Computed values

We ran r2SCAN on vacancy-mediated migration of Cd in NbC in Fm-3m, #225 (Nb sublattice, paired with V_Nb, rich limits at the elemental references or the onset of spontaneous vacancy formation, other compounds not considered) (remark: this method missed its lab check; an upper bound; diffusion in real samples may be far faster) and found that its activation energy for diffusion including vacancy formation in the niobium-rich limit is 6.75 eV and its activation energy for diffusion including vacancy formation in the carbon-rich limit is 6.69 eV. We ran PBEsol on the band of the bend of NH bonded to C and Hf (mixed with the rock of CH3 bonded to N; the higher in wavenumber of 2 such; one mode per cell) at the reacting site after the step O-HfCl3* + MeNH2 → O-HfCl2(NHMe)* + HCl (earlier: HfCl4 binds at O-H and loses Cl as HCl) on α-cristobalite SiO2(101) with 4.9 single silanols per nm² (1.6 nm² cell) (remark: not checked against measurements; another conformer than in r2SCAN+rVV10; the product may have lower forms) and found that its IIR per cell (E ⊥ surface) is 0.4 km/mol. When an O atom (bonded to 3 Ga; 2.92 Å from the defect) at an O vacancy holding one H (charge +1; as H on metal; the missing O was bonded to 1 In and 2 Ga; nearest metals Ga at 1.7 Å, In at 2.2 Å, Ga at 2.8 Å, Ga at 3.0 Å and Ga at 3.3 Å) in amorphous oxide of In and Ga in the atomic ratio 1:5 is calculated with r2SCAN (remark: such values missed their lab check; a learned potential made the glass; includes a lasting rearrangement of the glass), the ¹⁷O quadrupole coupling C_Q (eQV_zz/h) is 4.89 MHz and the ηQ is 0.81. When Hf-site La complexed with Hf-site Zr in monoclinic HfO2 (net spin moment: 1 μB for charge 0, 0 μB for charge -1) is calculated with HSE06 + one-dimensional multiphonon theory (remark: the host also self-traps holes; from an extrapolated curve; near or past the s-wave limit, so it only shows fast capture; such values missed their lab check badly, and real capture can be far faster), the hole capture cross section by direct multiphonon emission at room temperature for the defect in charge state -1 is 5e-14 cm², the hole capture cross section by direct multiphonon emission at 150 K for the defect in charge state -1 is 8.9e-14 cm², the hole capture cross section by direct multiphonon emission at 450 K for the defect in charge state -1 is 3.5e-14 cm², the hole trapping coefficient at room temperature via direct multiphonon emission, trap charge state -1 prior to capture is 3.3e-07 cm³/s and the Ea(σp) near 300 K, q = -1 before capture is -0.02 eV. When Na on Mg's site next to Na on Mg's site in MgO in Fm-3m (in its lowest form at each charge) is calculated with HSE06 (remark: the pair may not be bound; the supercell may bias an open shell's anisotropy; not checked against measurements), the defect level E(-1/-2) − Ev, hydrostatic strain with ΔV/V₀ = -1.5% is 1.003 eV, the defect level E(-1/-2) − Ev, hydrostatic strain with ΔV/V₀ = +1.5% is 0.967 eV, the charge transition level ε(-1/-2) relative to the VBM at -2% biaxial strain in the (001) plane, most favorable defect orientation is 0.980 eV, the charge transition level ε(-1/-2) relative to the VBM at +2% biaxial strain in the (001) plane, most favorable defect orientation is 0.922 eV, the thermodynamic transition level (-1/-2) relative to the valence band maximum, uniaxial stress along [110] giving -1% strain, energetically preferred orientation is 0.984 eV and the thermodynamic transition level (-1/-2) relative to the valence band maximum, uniaxial stress along [110] giving +1% strain, energetically preferred orientation is 0.936 eV. We ran HSE06 on Ir on Zn's site in wurtzite ZnO in P63mc (charge 0, spin 3/2, about C3v symmetry, nucleus: O with 4 Zn at 1.97 to 1.98 Å, 3.31 Å from the atom with the most spin) and found that its isotropic ¹⁷O hyperfine constant A_iso is -1.84 MHz, its ¹⁷O anisotropic hfi parameter (A∥ − a)/2 is -0.44 MHz, its oxygen-17 quadrupole coupling constant (QCC) is 0.17 MHz, its quadrupolar asymmetry parameter ηQ is 0.00, its atomic spin population (Voronoi partitioning) is 0.010 electrons and its Ns↑ − Ns↓ in the atom's PAW sphere is 0.001 electrons. We ran LC-ωPBE-D3(BJ)/SMD//B3LYP-D4 on the oxidation of the Ge–Si bond in Ge(OSiH3)3-SiH3 (a cluster model of SiGe beneath its native oxide) by HO2⁻ in aqueous solution (3 extra explicit H2O, [etchant] = 1 M, multistep oxidation pathway) (remark: this method missed its lab check; another path, with a much lower barrier, may be taken instead; ωB97M-V's barriers for Ge and SiGe are far above those from measured etch rates) and found that its activation free energy at 25 °C (largest rise from the reactants or any earlier minimum, on or off the pathway) is 83.3 kJ mol⁻¹ and its log10 of the Eyring rate constant per bond (s⁻¹) at 25 °C and 1 M etchant is -1.8. We ran r2SCAN with HSE06 band edges on Al-site Au in ordered AlSb0.125As0.875 in F-43m, #216 (site 16e of an ordered alloy, neighbours 3×As and 1×Sb, ⟨d⟩ = 2.49 Å, most favourable growth regime, elemental-referenced chemical potentials of -0.37 eV (Au) and -0.54 eV (Al)) (remark: not checked against measurements) and found that its defect formation energy at the valence band maximum (q = 0) is 2.38 eV, its defect formation energy at the valence band maximum (q = -1) is 3.07 eV, its defect formation energy at the valence band maximum (q = -2) is 4.62 eV and its defect formation energy with EF halfway between the VBM and CBM is 2.24 eV. When the 18 Zn atoms in amorphous In-Ga-Zn oxide (In:Ga:Zn = 1:2:1) (defect-free, quenched sample 5) is calculated with r2SCAN (remark: not checked against measurements; a learned potential made the glass), the average initial-state Zn 1s binding energy shift of the 13 atoms coordinated by 4 O, relative to the average over all Zn atoms is 0.16 eV and the average initial-state Zn 1s binding energy shift of the 5 atoms coordinated by 5 O, relative to the average over all Zn atoms is -0.40 eV. When the reaction SiH2(N(CH3)2)(OCH3)(g) + CH3OH(g) → SiH(N(CH3)2)(OCH3)2(g) + H2(g) is calculated with transition-state theory with Eckart tunneling on PBE0-D3(BJ)//ωB97X-D3(BJ) (remark: the same calculation in ωB97M-V missed its lab check on rates), the log10 of the bimolecular rate constant in cm³/(molecule·s) at 100 °C (high-pressure limit) is -28.2, the log10 of the bimolecular rate constant in cm³/(molecule·s) at 200 °C (high-pressure limit) is -25.5, the log10 of the bimolecular rate constant in cm³/(molecule·s) at 300 °C (high-pressure limit) is -23.6 and the log10 of the bimolecular rate constant in cm³/(molecule·s) at 400 °C (high-pressure limit) is -22.3. We ran RPBE on r2SCAN geometries on Si-site Fe in TaSi2 in P6222, #180 (rich limits from the elemental reference phases or the onset of spontaneous vacancy formation, neglecting secondary compound phases) (remark: not checked against measurements) and found that its dissolution energy of Fe from bulk Fe (Ta-rich) is 0.36 eV and its dissolution energy of Fe from bulk Fe (Si-rich) is 1.02 eV. When the reaction SnCl2(g) + H* → SnHCl2* (insertion in a surface bond) at a surface Ge atom on hydrogen-covered germanium (001) 2×1 surface (2.56 nm² surface cell) is calculated with HSE06-D3(BJ)//r2SCAN+rVV10 (remark: not checked against measurements; a lower path may exist), the energy barrier measured from the adsorbed state is 1.48 eV, the ΔE‡ measured from the infinitely separated reactants is 0.55 eV, the reverse barrier height Eb,rev is 1.41 eV and the energetic span δE, max(Ej − Ei) with state j after state i is 1.48 eV. We ran r2SCAN on an In atom (bonded to 6 O; 2.46 Å from the defect) (the higher in coupling of 2 such) at interstitial H (charge +1; as a hydroxyl; nearest metals In at 2.5 Å, In at 2.5 Å, In at 2.7 Å, Ga at 2.7 Å and Ga at 2.7 Å) in amorphous In-Ga oxide (In:Ga = 1:2) (remark: such values missed their lab check, which had only other elements; a learned potential made the glass) and found that its ¹¹⁵In C_Q is -90 MHz and its ηQ is 0.17. When Ga-site Mn in InGaZnO4 in P2/m, #10 (Ga and Zn ordered in rows, charge -1, spin 5/2, about Cs symmetry, nucleus: O with 1 Mn at 2.08 Å and 3 In at 2.15 to 2.18 Å, 2.08 Å from the atom with the most spin) is calculated with r2SCAN on HSE06 geometries (remark: in a test radical the isotropic part was over 25% off the all-electron value), the isotropic ¹⁷O hyperfine constant A_iso is -9.71 MHz and the ¹⁷O anisotropic hfi parameter (A∥ − a)/2 is -0.77 MHz. We ran HSE06 on O-site N complexed with F in an interstitial position in monoclinic ZrO2 in P21/c, #14 (charge -1, spin 1/2, on the O site with 3 Zr at a mean 2.09 Å, about C1 symmetry, nucleus: Zr with 6 O at 2.05 to 2.32 Å and 1 N at 2.18 Å, 2.18 Å from the atom with the most spin) (remark: this charge is never the stable one) and found that its CQ(⁹¹Zr) is -33.4 MHz, its quadrupolar asymmetry parameter ηQ is 0.54, its atomic spin population (Voronoi partitioning) is -0.009 electrons, its Ns↑ − Ns↓ in the atom's PAW sphere is -0.003 electrons and its integrated d spin density inside the atomic PAW sphere is -0.010 electrons. When an AbA–BcB–AbA–CaC–BcB–CaC-stacked 6-layer WSe2 slab (stacking written from the bottom layer up, anion sites capitalized) is calculated with HSE06 on r2SCAN+rVV10 geometries (remark: not checked against measurements), the layer-projected weight of the valence band maximum (VBM) on layer 6 from the bottom is 0.00 %, the conduction band minimum at 0.56 of the way along Γ–K relative to the top vacuum level is -3.600 eV, the layer-resolved CBM weight (layer 1, numbered bottom to top) is 1 %, the layer-resolved CBM weight (layer 2, numbered bottom to top) is 5 %, the layer-resolved CBM weight (layer 3, numbered bottom to top) is 15 % and the layer-resolved CBM weight (layer 4, numbered bottom to top) is 31 %.